The point defect W_i in cubic diamond (C) (electrically neutral) was studied in PBEsol (partly with r2SCAN force constants) + T-matrix and Boltzmann transport (remark: the same calculation in r2SCAN missed its lab check; from a small supercell, whose images affect the defect strongly), where its threshold defect concentration (10% decrease in lattice thermal conductivity κ_lat, 300 K) equals 7.6e+17 cm⁻³ and its threshold defect concentration (50% decrease in lattice thermal conductivity κ_lat, 300 K) equals 1.2e+19 cm⁻³. Within PBEsol (partly with r2SCAN force constants) + T-matrix and Boltzmann transport, the point defect N_Si in diamond cubic Si [Fd-3m] (q = 0, 1 unpaired e⁻, off-site N) (remark: the same calculation in r2SCAN missed its lab check; leaves out scattering by the defect's spin or reorientation; from a small supercell, whose images affect the defect strongly; sensitive to a small gap between the defect's levels) is found to have a threshold defect concentration (10% decrease in lattice thermal conductivity κ_lat, 300 K) of 6.6e+18 cm⁻³ and a threshold defect concentration (50% decrease in lattice thermal conductivity κ_lat, 300 K) of 1.1e+20 cm⁻³. Within PBEsol (partly with r2SCAN force constants) + T-matrix and Boltzmann transport, W on Al's site in wurtzite AlN [P63mc] (charge +1, 2 unpaired electrons, no free-carrier scattering, averaged over directions) (remark: the same calculation in r2SCAN missed its lab check on dopants that give free carriers; the defect's scattering is probably a little low; leaves out scattering by the defect's spin or reorientation) is found to have a threshold defect concentration (10% decrease in lattice thermal conductivity κ_lat, 300 K) of 1.4e+18 cm⁻³ and a threshold defect concentration (50% decrease in lattice thermal conductivity κ_lat, 300 K) of 3.3e+19 cm⁻³. Within PBEsol (partly with r2SCAN force constants) + T-matrix and Boltzmann transport, the point defect K_C in zinc-blende CSi (+3 charge state, excluding phonon scattering by free carriers) (remark: the same calculation in r2SCAN missed its lab check on dopants that give free carriers; the defect's scattering is probably a little low; may not be converged in the phonon mesh; from a small supercell, whose images affect the defect strongly) is found to have a threshold defect concentration (10% decrease in lattice thermal conductivity κ_lat, 300 K) of 3.6e+18 cm⁻³ and a threshold defect concentration (50% decrease in lattice thermal conductivity κ_lat, 300 K) of 5.4e+19 cm⁻³. Within HSE06 (partly with r2SCAN force constants) + T-matrix and Boltzmann transport, the point defect As_Ga in monoclinic Ga2O3 (Ga(oct) site, charge state 0, directional average) (remark: the same calculation in r2SCAN missed its lab check) is found to have a threshold defect concentration (10% decrease in lattice thermal conductivity κ_lat, 300 K) of 9.3e+19 cm⁻³. Within HSE06 (partly with r2SCAN force constants) + T-matrix and Boltzmann transport, La on Al's site in zinc-blende AlAs [F-43m] (neutral) (remark: the same calculation in r2SCAN missed its lab check; from a small supercell, whose images affect the defect strongly) is found to have a threshold defect concentration (10% decrease in lattice thermal conductivity κ_lat, 300 K) of 1.7e+18 cm⁻³ and a threshold defect concentration (50% decrease in lattice thermal conductivity κ_lat, 300 K) of 2.4e+19 cm⁻³. Within PBEsol (partly with r2SCAN force constants) + T-matrix and Boltzmann transport, the point defect C_O in sapphire (Al2O3) (orientation-averaged, net charge -1 e, 1 unpaired e⁻, free-carrier scattering not included) (remark: the same calculation in r2SCAN missed its lab check on dopants that give free carriers; the defect's scattering is probably a little low; leaves out scattering by the defect's spin or reorientation) is found to have a threshold defect concentration (10% decrease in lattice thermal conductivity κ_lat, 300 K) of 1.6e+20 cm⁻³. Within PBEsol (partly with r2SCAN force constants) + T-matrix and Boltzmann transport, the point defect F_i in zinc-blende AsB (-1 charge state, excluding phonon scattering by free carriers) (remark: the same calculation in r2SCAN missed its lab check on dopants that give free carriers) is found to have a threshold defect concentration (10% decrease in lattice thermal conductivity κ_lat, 300 K) of 1.6e+18 cm⁻³ and a threshold defect concentration (50% decrease in lattice thermal conductivity κ_lat, 300 K) of 1.8e+19 cm⁻³.